Calculated properties

crystal  symmetry  case  theory  calculated VBM–CBM gap [eV]
AsBa₂Pd₆Si(101̄0) surface  R3̄m  film 7.7 angstroms in thickness  hybrid DFT (HSE06)  0.24